- Al2SnSi3O11 (P1, no. 1): rVV10 average volume per atom 13.6 Å3/atom
- D019 Mg3Y: PET-MAD-S 1.6 (machine-learned potential) average volume per atom 25.2 Å3/atom
- Al3BN4 (P-43m, no. 215), under biaxial strain of -0.5% in the (110) plane: MS0 average volume per atom 9.1 Å3/atom
- Pd3In (Pmm2, no. 25): MS-PBEl average volume per atom 16.0 Å3/atom